Simulation summary

[r2SCAN+rVV10//rev-vdW-DF2] elementary step HN(CH₃)₂* + * → N(CH₃)₂* + H* on Ni₂Al₃(101̄1) with Al termination (remark: not checked against measurements): surface reaction energy ΔE, each adsorbate in its own cell = -0.66 eV
[rev-vdW-DF2 with HSE06 band edges] ζ-niobia, Cu_Nb, chemical potentials referenced to the elemental phases (remark: not checked against measurements): defect formation energy at mid-gap = 9.87 eV, energetically most favorable charge state, Fermi level halfway between VBM and CBM = -2 e
[rev-vdW-DF2] bilayer MgI₂ (parallel stacking) sliding AbC AbC to AbC BcA, sites labeled bottom to top, uppercase for anions and lowercase for cations (remark: not checked against measurements): cell parameter a (kept at the isolated-layer value) = 4.154 Å
[transition-state theory on r2SCAN+rVV10] bond-switching model of amorphous SiO₂ at normal density, reaction Si-O + H2 → Si-H + H-O of one molecule with one Si-O bond, representative scissile bond of 1.61 Å, attacked Si center 4-fold coordinated by O, departing O 2-fold by Si with a bond angle of 146° (remark: not checked against measurements; the glass is a bond-switching model; no tunnelling or back reaction): log10 prefactor (s⁻¹, incl. ZPE term, 25 °C) = 12.0, common logarithm of the rate constant in s⁻¹ at T = 400 °C, given a molecule neighboring the bond = -6.4, reaction rate per bond at 400 °C in equilibrium with a gas reservoir at 1 bar (log10 of the value in s⁻¹) = -12.8, log10 prefactor (s⁻¹, incl. ZPE term, 400 °C) = 11.8, common logarithm of the rate constant in s⁻¹ at T = 900 °C, given a molecule neighboring the bond = 1.2, reaction rate per bond at 900 °C in equilibrium with a gas reservoir at 1 bar (log10 of the value in s⁻¹) = -4.5
[rev-vdW-DF2//r2SCAN+rVV10] otherwise uncovered (110) surface of InAs, reaction Cl* + H* → HCl(g) (recombinative desorption) at two bonded surface atoms (In-Cl and As-H), slab model with a 1.57 nm² lateral cell (remark: r2SCAN+rVV10 missed its lab check on barriers): activation energy = 1.15 eV, E_b,rev referenced to the adsorbed products = 0.36 eV
[HISS + one-dimensional multiphonon theory with HSE06 coupling] cubic magnesia (MgO) [Fm3̄m], N_O, spin-polarized, total moment 0 μB at charge state +3 and 1 μB at charge state +2 (remark: it has rearranged away from the named sites; a lower electronic state was found; one charge is never the lowest (negative U); the carrier changes its orbital on the way; one vibration describes it poorly; from an extrapolated curve; other routes probably dominate; such values missed their lab check badly, and real capture can be far faster): electron capture cross-section σ_n at 300 K via direct multiphonon emission, defect charge q = +3 before capture = 5.6e-15 cm²
[PBEsol on HSE06 geometries] HfZrO4 [Pc], Y on Hf's site next to interstitial H, polar orthorhombic phase, Hf and Zr in alternate (001) planes, charge +1, spin 1/2, about C1 symmetry, nucleus: Hf with 7 O at 2.07 to 2.16 Å and 1 H at 2.42 Å, 3.22 Å from the atom with the most spin: net unpaired spin inside the atomic Voronoi polyhedron = -0.004 electrons
[HSE06 on r2SCAN+rVV10 geometries] B1-phase GaN with Be occupying 8.33% and Zr occupying 8.33% of cation sites, zero external stress, random alloy modelled by one Ga₄₀Be₄Zr₄N₄₈ SQS (remark: not checked against measurements): valence band offset relative to the wurtzite phase (anion-aligned) = 0.05 eV, CBO with respect to the wurtzite phase (anion-aligned, positive if higher than in wurtzite) = -0.65 eV
[r2SCAN+rVV10] (0001) face of beta-Si₃N₄ carrying 6.0 NH₂ sites and 6.0 NH sites per nm², band of the Si-C stretch of CH2 bonded to C and Si (2 modes per cell) at the reacting site after the step N-H* + Si(nPr)Cl3 → N-Si(nPr)Cl2* + HCl, computational cell 1.5 nm² in area (remark: such values missed their lab check in r2SCAN+rVV10; the product may have lower forms): harmonic frequency ω of the band's lowest-frequency mode = 737 cm-1, ν̃_harm of the band's highest-wavenumber component = 767 cm-1
[TASK] W replacing Si near the interface of a SiO₂ overlayer on Si₃N₄, 1.2 Å deep in the a-SiO₂ layer measured from interface 2, bonded to 1 N and 3 O (remark: one site in one model; includes a wider rearrangement of the stack; not converged with the cell's size; the same calculation in HSE06 missed its lab check): effective correlation energy U_eff at charge state -1 = -0.33 eV
[rev-vdW-DF2] reaction Ir(PF3)* → Ir* + PF3* on Si-terminated IrSi(011) (axes b < a < c) precovered with 10.2 P per nm², slab area 1.57 × 10⁻¹⁴ cm² per cell (remark: this method puts whole depositions too far uphill; the surface itself rearranges; the layer rearranges into a higher form than its reference, and a lower one may exist; an adsorbed state may be short-lived): surface reaction energy ΔE, each adsorbate in its own cell = 1.26 eV
[r2SCAN+rVV10//rev-vdW-DF2] reaction Al(C2H5)3* → Al(C2H5)2* + C2H5* on Al/Ni-terminated NiAl(110) precovered with 3.0 (EtCp) per nm², slab area 1.64 × 10⁻¹⁴ cm² per cell (remark: the same calculation in rev-vdW-DF2 missed its lab check on clean surfaces' barriers; it may split as it lands): forward barrier E_a,fwd, referenced to the adsorbed reactant = 1.72 eV
[r2SCAN meta-GGA] non-crystalline In–Ga–Zn oxide with [In]:[Ga]:[Zn] = 1:2:1, O atom (bonded to 1 In, 1 Ga and 1 Zn; 2.66 Å from the defect) at an O vacancy holding one H (charge -1; as H on metal; the missing O was bonded to 1 In and 2 Ga; nearest metals Ga at 1.9 Å, In at 2.0 Å, Ga at 2.5 Å, Zn at 2.7 Å and In at 3.1 Å) (remark: not checked against measurements; a learned potential made the glass; metals trap two of the electrons, and in HSE06 such forms are almost never as stable as charge +1; includes a lasting rearrangement of the glass; without the cell's charged background, about 0.2 eV higher per unit of positive charge; with the core hole its sign may differ): initial-state chemical shift of the O 1s binding energy from its mean in the defect-free film = 0.17 eV, initial-state O 1s core-level binding energy shift relative to the same atom in the defect-free structure = 0.07 eV
[r2SCAN+rVV10] structurally rearranged, initially clean (001) face of monoclinic ZrO₂ with 2.8 oxygen atoms per square nanometer each replaced by 2 Cl, periodic surface cell, 1.07 nm² in area (remark: a rebuilt layer, which a real surface needn't reach): number of broken back bonds per cell = 4
[r2SCAN+rVV10] clean wurtzite ZnO(101̄0), Mo atom (in ClMoO2; bonded to 2 O and Cl, and to 2 O of the surface) of reacted MoO2Cl2 (split into ClMoO2 (on O and Zn) and Cl (on Zn)), θ = 0.75 nm⁻² (remark: other products may be lower): shortest Mo-O bond distance = 1.67 Å, max. Mo-O bond distance = 1.78 Å, Mo–Cl bond length = 2.65 Å, distance from Mo to the nearest surface O atom = 1.88 Å, maximum Mo–O bond distance to the substrate = 1.94 Å, height above the topmost non-hydrogen atom of the adsorbate-free surface = 1.3 Å
[optB88-vdW//rev-vdW-DF2] the reaction O2* → 2 O* on Ir(100) (remark: not checked against measurements): surface reaction energy ΔE, each adsorbate in its own cell = -2.26 eV
[r2SCAN+rVV10//rev-vdW-DF2] solid Tb(thd)3(C7H10N2) (C7H10N2 has SMILES CN(C)c1ccncc1), molecular solid, SG P21, 2 f.u./primitive cell (remark: the same calculation in rev-vdW-DF2 missed its lab check on differences between like compounds): static energy of sublimation ΔE_sub, phonons and molecular vibrations excluded = 222.8 kJ mol⁻¹, latent heat of sublimation at 298 K, estimated by subtracting 2RT from the static energy = 217.9 kJ mol⁻¹
[LC-ωPBE-D3(BJ)/SMD//B3LYP-D4] aqueous oxidation of the Si-H bond of SiH(CH3)2-H (a cluster model of hydrogen-rich SiC or SiCO) by HO2⁻, 3 extra explicit H2O, [etchant] = 1 M, multistep oxidation, not the lowest path found (remark: this method missed its lab check): Gibbs energy of activation at 25 °C taken as the largest increase from the reactants or any preceding minimum = 112.1 kJ mol⁻¹
[PBEsol + non-self-consistent spin-orbit coupling on rescaled r2SCAN geometries] hexagonal tungsten monocarbide (WC) [P6̄m2], unsupported (0001) film with a thickness of 1.28 nm, made, 9-atomic-layer slab, W termination on both surfaces, ordered Cl overlayer adsorbed on the upper one at a coverage of 6.8 atoms/nm², 300 K, current ∥ [11̄00] (remark: not checked against measurements; the adsorbed atoms are so close that they probably repel and overlap): ballistic conductance per unit width at E − E_F = -0.2 eV = 5.76 G₀/nm, ballistic conductance per unit width at E − E_F = -0.1 eV = 5.94 G₀/nm, ballistic conductance per unit width at E − E_F = +0.1 eV = 6.59 G₀/nm, ballistic conductance per unit width at E − E_F = +0.2 eV = 6.85 G₀/nm
[r2SCAN meta-GGA] amorphous Ga-Zn mixed oxide with a molar Ga-to-Zn ratio of 1:1, O atom (bonded to 2 Ga and 1 Zn; 2.45 Å from the defect) at interstitial H (charge -1; as a hydroxyl; nearest metals Zn at 2.4 Å, Ga at 2.4 Å, Zn at 2.4 Å, Zn at 2.6 Å and Ga at 3.2 Å) (remark: not checked against measurements; a learned potential made the glass; metals trap two of the electrons; includes a lasting rearrangement of the glass; without the cell's charged background, about 0.2 eV higher per unit of positive charge; with the core hole its sign may differ): initial-state chemical shift of the O 1s binding energy from its mean in the defect-free film = -0.25 eV, initial-state O 1s core-level binding energy shift relative to the same atom in the defect-free structure = -0.36 eV
[r2SCAN meta-GGA] trigonal niobium subnitride (Nb₂N) [P3̄1m], solute Pt atoms, chemical-potential range limited by precipitation of the pure elements or by vacancies forming spontaneously, without other compounds as competing phases (remark: not checked against measurements; a lower, disordered structure isn't counted; this route is in doubt): activation energy for interstitial diffusion at equilibrium under Nb-rich conditions, referenced to the most stable site = 4.03 eV, activation energy for interstitial diffusion at equilibrium under N-rich conditions, referenced to the most stable site = 5.61 eV
[rev-vdW-DF2] AlCpI adsorbed on Al/Cu-terminated η2-CuAl(001) (axes b < c < a) (remark: an adsorbate has partly split): q_ads (Bader) = -0.03 e, change in work function due to adsorption of one adsorbate per 1.23 nm² = -0.30 eV, highest harmonic wavenumber of the adsorbate = 3155 cm-1
[HSE06 hybrid DFT] α-quartz GeO2 [P3121], C on O's site next to a vacancy of O, in the lowest form on its migration path (remark: a rival form or path lies close; not checked against measurements): lowest eigenvalue of the elastic dipole tensor in charge state -2, with the Fermi level at the VBM (positive for lattice expansion) = -8.6 eV, intermediate principal component of the defect elastic dipole in charge state -2, Fermi energy at the valence-band maximum, positive for a defect that expands the host = -6.6 eV, highest principal component of the elastic dipole tensor, P_max (charge state -2, Fermi level at the valence band maximum, positive for expansion of the host) = 3.4 eV
[HSE06-D3(BJ)//r2SCAN+rVV10] aminated monoclinic HfO₂(001), with 3.8 bridging NH₂ and 3.8 bridging OH per nm², etch step *Hf + *OH + HF(g) + NH3(g) → *Hf-F + H2O(g) + NH3(g) (HF turning OH into H2O, with NH3 as the proton's relay), periodic surface cell, 1.06 nm² in area (remark: not checked against measurements; a higher saddle may lie on the way; other bonds change too; the barrier may be largely the molecule's release from another site; the path doesn't form the gaseous product; the surface is metastable, as it has a lower form): max_(i<j) (E_j − E_i) along the reaction path, including desorption = 1.50 eV
[r2SCAN molecular dynamics] initially clean Mo(110) surface with S at a coverage of 3.6 × 10¹⁴ cm⁻², recoil ejection of Mo from the surface, Mo given 8.081 eV along the outward surface normal, 10 Mo-Mo and 1 Mo-S bonds to the rest of the surface, Δz = 1.68 Å below the highest atom, 0.84 nm² cell, 0 K, single run: force on molybdenum directed back towards the surface at 14.41 fs = 3.05 eV/Å, force on molybdenum directed back towards the surface at 26.91 fs = 2.64 eV/Å, force on molybdenum directed back towards the surface at 43.68 fs = 2.11 eV/Å, force on molybdenum directed back towards the surface at 62.7 fs = 1.97 eV/Å, force on molybdenum directed back towards the surface at 80.9 fs = 1.87 eV/Å, force on molybdenum directed back towards the surface at 106.01 fs = 1.40 eV/Å
[PBEsol ΔSCF on r2SCAN geometries] sapphire (aluminium oxide), Ge_Al-Y_Al pair, charge +1, atom: Y with 9 O at 2.05 to 2.99 Å, part of the defect (remark: such values missed their lab check, which had only other elements): Y 3d BE shift referenced to the yttrium-on-aluminum defect with charge 0 = 0.52 eV
[DFT-LDA] Hf₀.₅Zr₀.₅O₂ with the monoclinic P21/c structure and dual cation substitution by Sc (12.5%) and Mo (6.25%), zero external stress, random alloy modelled by one Hf₁₃Zr₁₃Sc₄Mo₂O₆₄ SQS: tr(ε^S)/3 (static, relative) = 19.9, minimum principal value of the static relative permittivity tensor at fixed strain = 16.0, intermediate principal static dielectric constant at constant strain = 20.7, highest principal static relative permittivity at constant strain = 23.0
[r2SCAN+rVV10] hydrogenated amorphous silicon (a-Si:H) containing 10% hydrogen (H₁₂Si₁₀₈ supercell), reaction Si-Si + HBr → Si-Br + H-Si of one molecule with one Si-Si bond, cleaving one typical 2.31 Å bond, attacked Si 4-fold and leaving Si 4-fold coordinated by Si, angles to the bond at the leaving atom 100°, 103° and 109° (remark: a learned potential made the glass; other bonds change too; some cells of the glass have a lower form; the molecule splits at another bond first; the attacked bond doesn't fully break): change in zero-point energy on reaction (from the free molecule and the empty glass) = 0.05 eV
[r2SCAN meta-GGA] interstitial H near the Al₂SiO₅/GaN(0001) interface, 2.8 Å from interface 2 into the amorphous Al₂SiO₅ layer, N-polar GaN(0001̄) in contact with a-Al₂SiO₅, +1 charge state bonded to 1 O, -1 charge state bonded to 1 Al (remark: one site in one model; not converged with the cell's size; its depth differs with its charge; the same calculation in HSE06 missed its lab check): effective correlation energy U_eff at charge state 0 = -2.97 eV
[LDA + Kubo-Greenwood on PBEsol geometries] VSi2 [P6222], randomly placed Si vacancies, 5.8 per 100 lattice sites, or 9% of the Si sites, begun with parallel moments, atoms at rest, averaged over directions (remark: the host has few or slow carriers, so it may be off severalfold): spin-up residual resistivity (spin parallel to the initial moments) = 330 μΩ cm, single-spin-channel residual resistivity ρ_0 (spin antiparallel to the initial magnetisation) = 330 μΩ cm
[r2SCAN meta-GGA] α-gallium(III) nitride, Li_Ga-V_N pair, charge +1, atom: N with 3 Ga at 1.88 to 1.90 Å and 1 Li at 1.93 Å, 1.9 Å from the defect: ground-state q_Bader(N) = -1.66 e, Δq_Bader(N) relative to the pristine bulk = -0.05 e
[rev-vdW-DF2 with HSE06 band edges] Zn4SeS3 [P-43m], interstitial Cu, an ordered alloy, with the pure elements as reservoirs (remark: a lower state may be missing; not checked against measurements): defect formation energy at mid-gap = 1.47 eV, energetically most favorable charge state, Fermi level halfway between VBM and CBM = 1 e